Calculated properties

With HSE06, we obtain for PtAg5 (P-62m) (remark: doubtful: it includes the strain energy of another functional's geometry) a formation energy of 0.0 eV/atom.

Calculations on LaHS$_{2}$ (#11) with r²SCAN yield an electron effective mass of 2.16 m_e.

With HSE12s, we obtain for Nb2S (P4/nmm) a density of states within about 0.4 eV of the Fermi level of 0.447 states/eV per atom.

With GGA-PBEsol, we obtain for LaAgOSe (#129) (remark: doubtful) a static dielectric constant of 22.

With GGA-PBEsol, we obtain for KCaI$_{2}$Br (#1) a static dielectric constant of 6.

With r²SCAN+SOC, we obtain for Ti$_{2}$Mg intermetallic (#63) a formation energy of 0.2 eV/atom.

Calculations on the titanium tantalum vanadium germanide Ti$_{2}$TaVGe$_{2}$ (#115) with PET-MAD-S 1.6 (machine-learned potential) (remark: doubtful: the cell is unstable against strain in DFT) yield an elastic constant C11 of 148.0 GPa, an elastic constant C12 of 182.1 GPa, an elastic constant C13 of 68.17 GPa, an elastic constant C33 of 324.6 GPa and an elastic constant C44 of 62.33 GPa.

With rVV10, we obtain for Zr$_{3}$S$_{3}$SeTe$_{2}$ (#157) (remark: without LO-TO splitting) a highest zone-center phonon of 284 cm-1.

Calculations on Mn3Pt (P63/mmc) with rev-vdW-DF2 yield a density of states within about 0.2 eV of the Fermi level of 0.583 states/eV per atom.

Calculations on MgZr$_{2}$Zn intermetallic (#123) with SG4 yield a lowest optical phonon at the zone centre (negative if imaginary) of 95.20 cm⁻¹.

With r²SCAN+D3(BJ), we obtain for AgTeF$_{6}$ (#225) a volume of 20 Å³/atom.

Calculations on Ta$_{5}$Mn intermetallic (#123) with r²SCAN yield a density of states within about 0.2 eV of the Fermi level of 0.823 states/eV per atom.